Simulation summary

PBEsol run on MnIr2Ni6 (P-1), (010) surface, 8.5 Å film (remark: not the ground state; doubtful: the cell isn't fully relaxed) finished: vacuum work function = 4.92 eV
r2SCAN+rVV10 run on CoSn2 (I4/mcm), (101) surface, 6.1 Å film finished: vacuum work function = 4.41 eV
PBEsol run on V2Nb(10-10) (P63/mmc), 4.4 Å thick film finished: vacuum work function = 4.20 eV
vdW-DF3-opt1 run on ordered Ta1.5Nb0.5Mn, slab cut parallel to the (110) plane, ~9 Å thick ({110} of the parent cubic lattice), outermost Mn replaced by Re finished: vacuum work function = 4.86 eV
r2SCAN+D3(BJ) run on MoTaS3Se (Cm), two-dimensional structure, 3 monolayers (remark: doubtful) finished: vacuum work function = 5.94 eV
r2SCAN+SOC run on Ir2RuW3(101) (P4/mmm), 10.7 Å thick film finished: vacuum work function = 4.61 eV
PBEsol run on W3Ta5(110) (P4/mmm), 9.1 Å thick film finished: vacuum work function = 4.84 eV
LDA run on MnIr3 (P-6m2), (11-20) surface, 4.0 Å film finished: vacuum work function = 4.97 eV